Calculated properties

Q: What does DFT (r2SCAN) give for HgGeF6 in No. 148?
A: The net magnetic moment is 0.00 μB per atom.

Task: estimate the hybrid DFT (HSE06) result for SmNaGeO4 in No. 62 (remark: 4f moments left out).
Answer: net magnetic moment 0.00 μB per atom

Q: What does DFT (r2SCAN) give for WBa6O6F6 in No. 148?
A: The net magnetic moment is 0.00 μB per atom.

Q: What does DFT (r2SCAN) give for TiSi2O3N2 in No. 63?
A: The net magnetic moment is 0.00 μB per atom.

Q: What does r²SCAN+rVV10 give for Hf4ZnSe8 in No. 156?
A: The net magnetic moment is 0.00 μB per atom.

Task: estimate the HSE06+D3 result for YRhSe2S in Pnma.
Answer: net magnetic moment 0.00 μB per atom

Task: estimate the DFT (r2SCAN) result for Os2Si in No. 62.
Answer: net magnetic moment 0.00 μB per atom

Q: What does r²SCAN+rVV10 give for RhSr3H4O in No. 123?
A: The net magnetic moment is 0.00 μB per atom.